Computed values

Compound; Space group; System; Theory; Remark; Result
clean C54 TiSi2(001) surface; -; O atom (bonded to C, and to Si and Ti of the surface) of intact adsorbed HCOOH, surface coverage 0.64 nm⁻²; RPBE ΔSCF on r2SCAN+rVV10 geometries; "not checked against measurements; the thin slab distorts; the surface is metastable, as it has a lower form"; core-level O 1s binding-energy shift (relative to O bonded to C in gaseous HCOOH, after adding the adsorbate-free surface's work function) -3.06 eV
wurtzite-structure AlN containing 12.5 at.% magnesium and 12.5 at.% germanium relative to total cations; -; cell and ions relaxed to zero stress, one Al36Mg6Ge6N48 SQS cell, single ferroelectric domain; hybrid DFT (HSE06); not checked against measurements; "piezoelectric constant e33 1.42 C/m²; piezoelectric constant e31 -0.57 C/m²; piezoelectric constant e15 -0.33 C/m²; piezoelectric constant e31,f of a clamped film -0.99 C/m²"
planar-constrained hexagonal h-GaN with 33.3% of the cations replaced by La; -; cell and ions relaxed to zero stress, single Ga32La16N48 SQS cell; DFT (LDA); not checked against measurements; energy relative to the wurtzite phase 293.7 meV per formula unit
HfO2 (amorphous, 6.7 surface F per nm²); -; inhibitor layer of (dimethylamino)trimethylsilane (bound by SiMe3(NMe2) + F* → C2H6N* + SiC3H9F), 1.19 nm² surface unit cell; HSE06-D3(BJ)//r2SCAN+rVV10; "r2SCAN+rVV10 missed its lab check on layers' densities and losses; another form might fill its gaps; one patch of a glass that a learned potential made; the slab has a lower form; this layer may not form"; "reaction energy per added molecule (from 1.7 to 2.5 per nm²) -0.09 eV; reaction energy per added molecule (from 2.5 to 3.3 per nm²) 0.45 eV"
oxygen vacancy (V_O) close to the interface between amorphous Al2O3 and amorphous SiO2; -; with the Fermi level at the a-Al2O3 VBM and O2 molecules as reference state, 1.7 Å into a-SiO2 from interface 1, 2 silicon neighbors; DFT (r2SCAN); "one site in one model; not checked against measurements"; "formation energy (charge +1) 3.60 eV; formation energy (charge 0) 5.11 eV"
hydroxylated α-Al2O3(0001) termination with 15.3 μ-OH/nm²; -; "surface Al atom (bonded to 5 O; 1.4 Å below the adsorbate-free surface's top heavy atom) beside intact adsorbed TaCl5, surface coverage 0.73 nm⁻²"; r2SCAN on r2SCAN+rVV10 geometries; a bond of the surface opens; "Bader charge of Al (ground state) 2.50 e; Bader charge of Al (with the core hole, counting its charge) 2.96 e"
dissociation step *COH → *OH + *C on the (111) facet of NiSi terminated by both Ni and Si; -; -; r2SCAN+rVV10//rev-vdW-DF2; the same calculation in rev-vdW-DF2 missed its lab check; activation barrier from the adsorbed reactant 0.23 eV
Ir; Fm-3m; free-standing 1.16 nm thick (100) film, 6 atomic layers, with 6.7 H atoms/nm² adsorbed in an ordered layer on the top face; PBEsol on rescaled r2SCAN geometries; this method missed its lab check on elements' work functions; work function (mean of the top and bottom faces) 5.65 eV